First-principles data

At the PBEsol on HSE06 geometries level, Mn at the Ga position (Mn(Ga)) in GaN (gallium mononitride) (charge +2, spin 1, about C3v symmetry, nucleus: Mn with 4 N at 1.81 Å, part of the defect and with the most spin) shows a net spin on the atom (in its Voronoi cell) of 1.781 electrons.
At the RPBE//r2SCAN+rVV10 level, the reaction PH3(g) → PH2* + H* (dissociative adsorption) at the two atoms of the upper terrace's last dimer (bare Si and bare Si) on clean stepped Si(001)-2×1 with rebonded SB steps (surface cell area 4.73 nm²) (remark: r2SCAN+rVV10 missed its lab check on barriers; a bare dimer is flat rather than buckled in some state; the steps were kept buckled, though a level form with spins is lower in some methods) shows an activation barrier (from the adsorbed state) of 0.71 eV and a transition-state energy (relative to the separated reactants) of -0.03 eV.
According to scalar-relativistic MP2, a neutral Mn atom interacting with a neutral Rh atom in vacuum (lowest-lying state found, central collision (b = 0), energy in the centre-of-mass frame) (remark: not checked against measurements) has a distance of closest approach (at 1 eV) of 1.766 Å, a distance of closest approach (at 3 eV) of 1.663 Å, a distance of closest approach (at 100 eV) of 1.009 Å, a distance of closest approach (at 300 eV) of 0.802 Å, a distance of closest approach (at 1000 eV) of 0.600 Å and a distance of closest approach (at 3000 eV) of 0.420 Å.
At the r2SCAN+rVV10 level, MoO2Cl2 adsorbed on a full inhibitor layer of isopropanol (bound by iPrOH → C3H7O* + ½ H2; 3.9 per nm²) on bare Mo(110) (1.54 nm² cell) (remark: not checked against measurements) shows a molecular adsorption energy (negative if bound) of -1.15 eV.
At the LAK with a full core hole on r2SCAN geometries level, an O atom (of a hydroxyl; neighbours Zn at 1.97 Å (which has 4 O), Zn at 2.05 Å (4 O), In at 2.23 Å (6 O); H at 0.988 Å; 0.99 Å from the defect) at interstitial H (charge +1; as a hydroxyl; nearest metals In at 2.3 Å, Zn at 2.4 Å, Zn at 2.4 Å, Ga at 2.7 Å and In at 2.8 Å) in amorphous phase of InGaZnO4 (3 K/ps quench) (remark: such values missed their lab check; a learned potential made the glass; includes a lasting rearrangement of the glass) shows a shift of the onset of the O K-edge absorption (relative to the same atom without the defect) of 2.27 eV and a shift of the centroid of the O K-edge absorption (relative to the same atom without the defect) of 0.95 eV.
According to ωB97X-D3(BJ), gaseous IrH(CO)4 (name: tetracarbonylhydridoiridium) has a zero-point energy of 1.127 eV.
According to DFT (r2SCAN), an O atom (bonded to 3 In and 1 Zn; 2.63 Å from the defect) at an O vacancy holding two H (charge +2; as one H on metal and a hydroxyl; the missing O was bonded to 4 In; nearest metals In at 1.9 Å, In at 2.2 Å, In at 2.3 Å, In at 2.3 Å and Zn at 3.5 Å) in amorphous In-Zn-O with In:Zn = 1:1 (remark: such values missed their lab check; a learned potential made the glass; the sign means little, as η is near 1) has a quadrupole coupling C_Q of ¹⁷O of -1.24 MHz and a field-gradient asymmetry η of 0.90.
At the r2SCAN+rVV10 level, SiMe3Cl adsorbed on α-cristobalite SiO2(101) with 2.4 OSiMe3 and 2.4 OH per nm² (adsorbed without dissociation, 0.61/nm²) (remark: not checked against measurements; one of several forms of this termination) shows an adsorption energy (negative if bound) of -0.40 eV.
According to hybrid DFT (HSE06), Ti at the Hf position (Ti(Hf)) in m-hafnium(IV) oxide (charge -1, spin 1/2, about C1 symmetry, nucleus: Hf with 7 O at 2.05 to 2.26 Å, 3.4 Å from the atom with the most spin) (remark: hardly checked against measurements for such a metal; the isotropic part lacks core polarization) has an isotropic ¹⁷⁷Hf hyperfine coupling a of 7.71 MHz and an axial ¹⁷⁷Hf hyperfine coupling b (A∥ = a + 2b) of 0.19 MHz.
At the rev-vdW-DF2 level, *MoO2Cl2 → *MoO2Cl + *Cl on Mo3Si(110) (Si-terminated) (remark: it probably has a faster way to split) shows a Mo-Cl distance in the transition state (breaking bond) of 3.25 Å, a magnitude of the transition state's imaginary frequency (rigid slab) of 71 cm-1, a net Bader charge on the adsorbate in the transition state of -2.20 e and a zero-point correction to the forward barrier of -0.01 eV.
According to HSE06 band edges on the r2SCAN+rVV10 line-up, a ferroelectric Pca2_1 Hf0.5Zr0.5O2(001) film sandwiched between Pd(111) electrodes under short-circuit conditions (8 cation planes in the ordered alloy film, lattice mismatch taken up by straining the fcc palladium, sharp-interface monodomain model, polarization relative to the cubic fluorite parent) (remark: this method missed its lab check; the electrode is strained by up to 5.4%) has an electron barrier (interface that the polarization points away from) of 2.89 eV, an electron barrier (interface that the polarization points toward) of 3.22 eV, a hole barrier (interface that the polarization points away from) of 2.87 eV and a hole barrier (interface that the polarization points toward) of 2.55 eV.
According to DFT (r2SCAN), a silicon dangling bond back-bonded to three nitrogen atoms near the interface of Si3N4 on polar Al0.25Ga0.75N faces (5.1 Å into the amorphous Si3N4 from interface 2, the N face, (000-1), of Al0.25Ga0.75N against Si3N4, total charge 0, reaction: Si• + HF → Si-F + H) (remark: one path at one site in one model; a higher saddle may be missing; more than one step, with one saddle converged; not checked against measurements) has a reverse barrier of 0.56 eV.
According to r2SCAN on r2SCAN+rVV10 geometries, the reaction Si-O + NH3 → Si-NH2 + H-O of one molecule with one Si-O bond in amorphous Si40O70 (SiOₓ, x = 1.75) (one selected typical bond of 1.63 Å, first shell of 3 O and 1 Si around the attacked Si and 2 Si around the departing O, whose bond angle is 144°) (remark: not checked against measurements; the glass is a bond-switching model) has an energy of the molecule beside the bond before it reacts (relative to the free gas and the empty glass) of -0.33 eV.
According to ωB97M(2)//PBE0-D3(BJ), the gas-phase reaction [AlH2Cl]2 → 2 AlH2Cl (remark: not checked against measurements) has a dissociation enthalpy at 298 K of 122.7 kJ/mol.
At the HSE06 on r2SCAN geometries level, an In atom (neighbours O at 2.07, 2.09, 2.11, 2.13 and 2.36 Å; nearest metal In at 3.26 Å; 1.96 Å from the defect) at an O vacancy holding one H (charge 0; as H on metal; the missing O was bonded to 4 In; nearest metals In at 1.9 Å, In at 2.0 Å, In at 2.4 Å, In at 3.8 Å and In at 3.8 Å) in amorphous In-Ga-O with In:Ga = 3:1 (remark: a learned potential made the glass; it may ionize in a larger cell; this form is never the stable one in HSE06) shows a net s spin on the atom (in its PAW sphere) of 0.018 electrons, a net p spin on the atom (in its PAW sphere) of 0.014 electrons and a net d spin on the atom (in its PAW sphere) of 0.007 electrons.
According to RPBE on rescaled r2SCAN geometries (VASP), tungsten replacing ruthenium at the intrinsic stacking fault on the (111) plane in cubic Ru (elemental ruthenium) in #225 (remark: not checked against measurements) has a segregation energy (on the site nearest the fault plane, negative if bound) of 0.032 eV and a segregation energy (on the lowest site near the fault, negative if bound) of -0.011 eV.
At the transition-state theory on r2SCAN+rVV10 (no better than guessing on published processes) level, the initial uptake of MoO2Cl2 after the inhibitor (dimethylamino)trimethylsilane (100 Pa; a layer with a one-molecule gap in each cell wherever it stays) on bare Mo(110) versus 4H-SiC(0001), with one H on each top Si atom (precursor at 10 Pa) (remark: this method missed its lab check on sticking probabilities; first steps on ideal surfaces, not a film's selectivity; the limits are for a further step that takes 1 s or no time; this approach missed its lab check on selectivity; uptake on Mo(110) may be too high) shows a lower limit of log10 of the uptake rate on Mo(110) over that on H-terminated SiC (400 °C) of 11.3, a lower limit of log10 of the uptake rate on Mo(110) over that on H-terminated SiC (550 °C) of 10.1, a upper limit of log10 of the uptake rate on Mo(110) over that on H-terminated SiC (400 °C) of 12.4 and a upper limit of log10 of the uptake rate on Mo(110) over that on H-terminated SiC (550 °C) of 13.2.
According to PBE0-D3(BJ)/SMD//B3LYP-D4, the aqueous cleavage of the Si-N bond of Si(OSiH3)2(NH2)-NHSiH3 (a cluster model of silicon oxynitride) by F⁻ (3 further explicit waters, etchant at 1 mol/L, associative path) (remark: this method missed its lab check; ωB97M-V's Si-N barriers are far below those from measured etch rates) has a Gibbs energy barrier at 25 °C (largest rise from the reactants or any minimum reached first) of 88.0 kJ/mol and a log10 of the Eyring rate per bond in s⁻¹ (25 °C, 1 mol/L of etchant) of -2.6.
At the RPBE//PBE0-D3(BJ) level, the gas-phase reaction Al(CH3CH(CH3)O)I2 → Al(CH3CH(CH3)O)I + I (remark: not checked against measurements) shows a reaction enthalpy at 298 K of 291.6 kJ/mol.
At the DD-r2SCAN level, the O-Ti pair (O(i)–Ti(Ga)) in β-gallium sesquioxide (ground-state configuration in each charge state) (remark: the pair may not be bound; the supercell may bias an open shell's anisotropy; not checked against measurements) shows a lowest principal value of the elastic dipole (positive if it expands the crystal) (charge +2, Fermi level at the valence band top) of 9.0 eV, a middle principal value of the elastic dipole (positive if it expands the crystal) (charge +2, Fermi level at the valence band top) of 12.4 eV and a highest principal value of the elastic dipole (positive if it expands the crystal) (charge +2, Fermi level at the valence band top) of 14.3 eV.
At the r2SCAN + harmonic transition-state theory level, a-HfO2/a-SiO2 interface with a nearby oxygen vacancy (2.7 Å into the amorphous HfO2 from interface 1, total charge +2, reaction: H in the O vacancy + H on a nearby anion → the vacancy + H2) (remark: one path at one site in one model; only H's modes are counted; no tunnelling; not checked against measurements) shows a kinetic isotope effect on the forward rate, hydrogen over deuterium (at 125 °C) of 3.3, a kinetic isotope effect on the forward rate, hydrogen over deuterium (at 400 °C) of 2.1, a kinetic isotope effect on the reverse rate, hydrogen over deuterium (at 125 °C) of 2.8 and a kinetic isotope effect on the reverse rate, hydrogen over deuterium (at 400 °C) of 2.2.
At the DFT (r2SCAN) level, vacancy-assisted Co migration in orthorhombic TiSi2 (titanium disilicide) in #70 (substitutional on the Ti site, paired with V_Ti, lattice parameters a < b < c) (remark: this method missed its lab check; a structure wasn't relaxed in its final electronic state; an upper bound) shows an activation energy of diffusion at a fixed vacancy concentration of 3.75 eV.
According to RPBE//rev-vdW-DF2, the reaction (CH3)3CNH2* → CH3C(CH2)(CH3)NH2* + H* on W(110) has an activation barrier from the adsorbed reactant of 0.79 eV and an energy of the transition state relative to the gas-phase reactant of 0.36 eV.
According to B2GP-PLYP-D3(BJ)//ωB97X-D3(BJ), the gas-phase dissociative ionization e⁻ + SiCl2(NMe2) → SiCl2 + NMe2⁺ + 2 e⁻ (remark: not checked against measurements; a ground state's spin is unsure; the ion is taken intact, though it has a lower isomer) has a thermochemical threshold energy at 0 K of 11.15 eV.